First-principles data

According to r2SCAN+rVV10//rev-vdW-DF2, NiHCl adsorbed on the Al-terminated Ni2Al3(10-11) surface (remark: the same calculation in rev-vdW-DF2 missed its lab check) has a formation energy using bulk nickel and the gas-phase HCl molecule as references of -2.81 eV.

According to r2SCAN with semicore states, an O atom (bonded to 3 Ga at 1.81 to 1.88 Å) (the lower in coupling of 2 such) in amorphous ternary oxide containing gallium and zinc in a mole ratio of 5 to 1 (defect-free, quenched sample 5) (remark: such values missed their lab check; a learned potential made the glass) has a ¹⁷O quadrupolar coupling constant C_Q of 4.82 MHz.

According to HSE06 on r2SCAN geometries, an O atom (bonded to 4 In; 3.24 Å from the defect) at an O vacancy with one H 2.3 Å away (charge -1; as H on metal; the missing O was bonded to 3 In; the metals nearest to the vacant site are In at 1.3 Å, In at 2.0 Å, In at 2.5 Å, In at 3.7 Å and In at 3.8 Å) in amorphous In-Ga oxide (In:Ga = 3:1) (remark: such values missed their lab check; a learned potential made the glass; the structure isn't a minimum in HSE06; it may ionize in a larger cell; metals trap two of the electrons, and in HSE06 such forms are almost never as stable as charge +1) has a ¹⁷O quadrupolar coupling constant C_Q of 1.78 MHz.

According to HSE, Ir at the Si position (IrSi) in 4H-SiC (4H polytype, charge -1, spin 1, on the hexagonal site of Si, about Cs symmetry, nucleus: Si with 4 C at 1.85 to 1.90 Å, 3.08 Å from the atom with the most spin, mean of 2 alike) (remark: the ground state is unsure) has a N↑ − N↓ in the atom's Voronoi cell of 0.038 electrons, a l = 0 projected spin population in the atom's PAW sphere of 0.002 electrons, a Np↑ − Np↓ in the atom's PAW sphere of 0.002 electrons and an integrated d spin density inside the atomic PAW sphere of 0.009 electrons.

According to PBEsol ΔSCF on r2SCAN+rVV10 geometries, a surface O atom (bonded to Si, and to In of the adsorbate; accepting an H bond from O; 0.4 Å below the adsorbate-free surface's top heavy atom) beside the adsorbed product of the step O-InMe2* + NH3 → O-InMe(NH2)* + CH4 (earlier: InMe3 binds at O-H and loses Me as CH4) on α-cristobalite SiO2(101) with 4.9 single silanols per nm² (coverage 0.61 per nm²) (remark: its lab check passed, but had no case like this; the product may have lower forms) has an O 1s core-level binding energy (CLBE, from the surface's pre-adsorption vacuum level, aligned to one measured peak) of 536.62 eV and an EB(O 1s) − EB(substrate O 1s) of -1.33 eV.

According to HSE06 on r2SCAN geometries, an O atom (bonded to 4 In; 3.84 Å from the defect) at an O vacancy (charge +2; the missing O was bonded to 4 In; nearest metals In at 2.0 Å, In at 2.2 Å, In at 2.3 Å, In at 2.3 Å and Ga at 3.4 Å) in amorphous InGaZnO_x (In/Ga/Zn molar ratio 10/1/1) (remark: such values missed their lab check; a learned potential made the glass) has a ¹⁷O quadrupolar coupling constant C_Q of 3.31 MHz.

According to LAK on r2SCAN geometries, an O atom (bonded to 2 In and 2 Zn; 3.44 Å from the defect) at an O vacancy with one H 4.1 Å away (charge -1; as H on metal; the missing O was bonded to 2 In and 2 Zn; the metals nearest to the vacant site are Zn at 1.6 Å, In at 1.8 Å, In at 2.5 Å, In at 3.1 Å and Zn at 3.3 Å) in amorphous ternary oxide containing indium and zinc in a mole ratio of 1 to 1 (remark: such values missed their lab check; a learned potential made the glass; metals trap two of the electrons, and in HSE06 such forms are almost never as stable as charge +1; the sign means little, as η is near 1) has a ¹⁷O quadrupolar coupling constant C_Q of -2.62 MHz.

According to HISS, an Al–C defect pair (AlSi–CSi) in β-Si3N4 (net spin 1 μB at charge 0 and 0 μB at charge -1, in a metastable form at charge 0) (remark: such barriers missed their lab check, and real ones can be far lower) has a Marcus-theory energy barrier to hole capture, initial charge -1 of 0.03 eV.

According to RPBE//rev-vdW-DF2, the reaction Si3H8* → SiH3SiHSiH3* + H* on Si-terminated PtSi(011) (axes b < a < c) precovered with 3.8 CH2CHCH2 per nm² (1.58 nm² cell) has an Ea of the reverse step, with the products adsorbed apart as the reference of 2.22 eV, an ETS relative to the gas-phase reactant of 2.41 eV and a transition-state destabilisation relative to the clean surface, both energies referenced to the gas (positive = less stable) of 1.92 eV.

According to r²SCAN, a Be–vacancy defect pair (BeB–VN) in c-BN (charge 0, atom: B with 3 N at 1.53 Å, 1.6 Å from the defect) (remark: the vacancy's electrons may be shared out unevenly) has a net Bader charge on B in the ground state of 1.75 e and a defect-induced change in the Bader charge on boron of -0.44 e.

At the rev-vdW-DF2 level, the band of the bend of SH bonded to Ge (2 modes per cell) at the reacting site before the step S-H* + MoO2Cl2 → S-MoO2Cl* + HCl on Ge(100)-(2×1) with coadsorbed SH and H (one pair per dimer, all SH along one edge of the dimer row) (1.3 nm² cell) (remark: not checked against measurements) shows an IR band intensity per simulation cell (electric field along the surface normal) of 1.5 km/mol.

At the B3LYP-D4/C-PCM level, the transition state for acid hydrolysis of the Mo-O bond of MoO2(OH)-OMoO2OH (a MoO3 cluster model) by H3O⁺ in water (6 further explicit waters, etchant at 1 mol/L, hydrolysis; at this point: Mo-O breaks) shows a distance between the central Mo and the leaving O of 2.614 angstrom and an absolute value of the imaginary frequency of 77 cm-1.

According to ωB97M-V//r2SCAN+rVV10, SiMeCl3 adsorbed on bare monoclinic ZrO2(-111) (coverage 0.75 per nm², reacted: split into SiCH3Cl2 (on O and Zr) and Cl (on Zr), 1 Si-Cl bond opened) (remark: not checked against measurements; other products may be lower) has a reactive chemisorption energy, gas-phase reference (negative = exothermic) of -3.16 eV.

According to r2SCAN+rVV10, the reaction HCl(g) → Cl(surface) + 1/2 H2(g) on originally adsorbate-free diamond(100) with rows of non-buckled dimers in 2×1 order, with 19.8 Cl nm⁻² added by adsorption (1.01 nm² cell) (remark: this method missed its lab check on metals; a rebuilt layer, which a real surface needn't reach; r2SCAN+rVV10's magnetism here may be an artefact) has a coverage-averaged reaction energy, 0 → this coverage of 0.17 eV.

At the PBEsol on HSE06 geometries level, a Sc–Sc defect pair (ScHf–ScHf) in m-HfO2 (charge -1, spin 1/2, about C1 symmetry) (remark: this charge is never the stable one) shows a combined contribution of all hafnium atoms to the net spin magnetisation of -0.03 electrons, a combined contribution of all oxygen atoms to the net spin magnetisation of 1.05 electrons and a combined contribution of all scandium atoms to the net spin magnetisation of -0.02 electrons.

At the harmonic transition-state theory on optB88-vdW//rev-vdW-DF2 level, CH3CH2CH2(a) → CH3CH2CH(a) + H(a) on the Ir(100) facet (remark: the same calculation in rev-vdW-DF2 missed its lab check on barriers) shows a log10 k_fwd (s⁻¹) at 200 °C of 11.9, a log10 k_fwd (s⁻¹) at 300 °C of 12.1, a log10 k_fwd (s⁻¹) at 400 °C of 12.2 and a log10 of the reverse rate constant in s⁻¹ at 300 °C, per site at unit coverages of 7.6.

At the r2SCAN+rVV10 level, a polar o-phase (Pca21) ZrO2 (100) film with 6 layers of metal ions and vacuum on both sides (polar axis c, 1×2 cell, bare, doped with 1 Nb for Zr and 1 N for O per 51 Å² cell, dopants in the second cation layer) (remark: this method missed its lab check; the doped film is only metastable with the dopants in the middle) shows an E_seg (vs. film center, < 0 favorable) of -0.164 eV per Nb.

According to harmonic transition-state theory on rev-vdW-DF2, the reaction Rh(cod)(Cp)* + O* → Rh(cyclo[CCHCHCHCH])(cod)* + OH* on Rh(111) precovered with 7.6 O per nm² (1.57 nm² cell, cod: 1,5-cyclooctadiene) (remark: this method missed its lab check on clean surfaces' barriers; the layer rearranges into a higher form than its reference, and a lower one may exist; the layer has a lower arrangement that the search missed; the search may have missed a lower arrangement of the layer; may be too fast, as any rise to the separated fragments isn't counted) has a common logarithm of the rate constant of the forward reaction in s⁻¹ per site, at 200 °C and unit coverages of 7.3, a common logarithm of the rate constant of the forward reaction in s⁻¹ per site, at 300 °C and unit coverages of 8.3 and a common logarithm of the rate constant of the forward reaction in s⁻¹ per site, at 400 °C and unit coverages of 9.0.

According to PBEsol on HSE06 geometries, interstitial Ir (Ir(i)) in alpha-Al2O3 [R-3c] (charge 0, spin 1/2, about C1 symmetry, nucleus: Al with 5 O at 1.80 to 2.02 Å, 2.4 Å from the atom with the most spin) (remark: this charge is never the stable one; the isotropic part lacks core polarization) has a ²⁷Al isotropic hyperfine coupling constant of -16.8 MHz and a ²⁷Al dipolar hyperfine coupling b (A∥ = a_iso + 2b) of -0.40 MHz.

At the ωB97M-V/SMD//B3LYP-D4 level, the first transition state in the aqueous cleavage of the Si-O bond of SiF3-OPO(OH)2 (a cluster model of phosphosilicate glass) by H3PO4 (3 further explicit waters, etchant at 1 mol/L, associative path; at this point: Si-O forms) shows a Wiberg bond order (WBO) of the silicon–oxygen bond to the leaving group of 0.73, an IAO charge on the central Si atom of 2.09 e, a q_IAO(leaving O) of -0.98 e and a Si-O Wiberg bond order (forming bond) of 0.20.

At the HSE06 ΔSCF on r2SCAN geometries level, a Mg–Te defect pair (MgGa–TeP) in zinc-blende GaP [F-43m] (charge 0, atom: Mg with 3 P at 2.43 Å and 1 Te at 2.72 Å, part of the defect) (remark: such values missed their lab check, which had only other elements; one k-point can split like atoms by about 0.3 eV; the frozen core may make Mg's shifts 10 to 20% too large) shows a Mg 2p core-level shift with respect to Mg_Ga in the -1 charge state of 0.54 eV.

According to r2SCAN+rVV10, BCl3 on the W-ended clean WC(0001) slab (coverage 1.14 per nm², intact) (remark: at best metastable, as a reacted form is lower in r2SCAN+rVV10) has an E_def,surf of 0.18 eV, a deformation energy of the adsorbate of 1.95 eV, a ΔE_int of the deformed adsorbate and slab of -4.38 eV, a nonlocal dispersion component of E_ads of -0.54 eV, a change in zero-point energy upon adsorption of 0.00 eV and a maximum adsorbate vibrational wavenumber (harmonic approximation) of 606 cm-1.

According to RPBE on rescaled PBEsol geometries, the (223) surface of Ni [Fm-3m] (unreconstructed, vicinal to (111)) (remark: not checked against measurements) has a surface formation energy of 1.87 J/m2. In experiments on Ni (fcc, Fm-3m), the mean surface energy is 2.27 J/m² (value for 0 K).

According to PBEsol ΔSCF on HSE06 geometries, a Ge atom (bonded to 1 Si at 2.40 Å and 2 Ge at 2.44 to 2.58 Å; 2.1 Å from the defect's centre; 6.4 Å into the Si0.5Ge0.5 from the interface) at a Si vacancy (charge 0; 4.9 Å into the Si0.5Ge0.5 from the interface) in a stack of pseudomorphic Si0.5Ge0.5/Si(001) (remark: atoms' shifts narrowly missed their lab check; one small model of the interface) has a Ge 2p binding energy shift referenced to the average in the interior of defect-free Si0.5Ge0.5 of -0.21 eV, an initial-state part of ΔEB(Ge 2p) w.r.t. the mean EB of interior sites in Si0.5Ge0.5 with the defect absent of 0.04 eV and a final-state contribution to the Ge 2p binding-energy shift relative to the mean line inside defect-free Si0.5Ge0.5 of -0.25 eV.